WZrS4 (Cmm2)
functional: rev-vdW-DF2
theoretical electronic band gap: 0.00 eV

ordered CuGa2S3I0.5Br0.5 (P1), at 6 GPa
functional: HSE
theoretical electronic band gap: 2.41 eV

C6H5N3OS (P21), at 2 GPa
functional: r²SCAN+D3(BJ)
theoretical electronic band gap: 2.74 eV

TiPtGe (P-43m)
functional: HSE
theoretical electronic band gap: 0.00 eV

MoF3 (molybdenum trifluoride) (Pm-3m)
functional: r²SCAN+SOC
theoretical electronic band gap: 1.13 eV

Ba2MnO3 (P-3m1), at 16 GPa
functional: HSE03
theoretical electronic band gap: 1.61 eV

LaPdAuSn2 (P4/nmm), +0.75% axial strain in the [110] direction
functional: optB86b-vdW
theoretical electronic band gap: 0.00 eV

C7H8S (P21), at 2 GPa
functional: rVV10
remark: doubtful: the cell isn't fully relaxed
theoretical electronic band gap: 3.19 eV

Li3LuBi2 (P-3m1)
functional: PBEsol+SOC
theoretical electronic band gap: 0.00 eV

purple plague (AuAl2), (111)-plane biaxial strain: +2%
functional: HSEsol
theoretical electronic band gap: 0.00 eV
experiment: unstrained AuAl2 (Fm-3m): band gap 0 eV (a metal, no gap)

ordered Hg0.75Zn0.25S0.5Te0.5 (P3m1), in the Cd3ZnS2Te2 lattice
functional: PBE0
remark: doubtful: the run may have ended in a false, metastable or unconverged electronic or spin state
theoretical electronic band gap: 0.56 eV

UPdBi2 (P4/nmm)
functional: BLYP
theoretical electronic band gap: 0.00 eV

InAl2P2Sb (Cm)
functional: HSE
theoretical electronic band gap: 1.69 eV

ordered GaTeCl0.5Br0.5 (Cm)
functional: revM06
theoretical electronic band gap: 3.49 eV

Sc3O (P63/mcm)
functional: HSE
theoretical electronic band gap: 0.00 eV

In3AuAl3Ge2 (P-62m), (10-10)-plane biaxial strain: +1.2%
functional: GGA-PBEsol
theoretical electronic band gap: 0.00 eV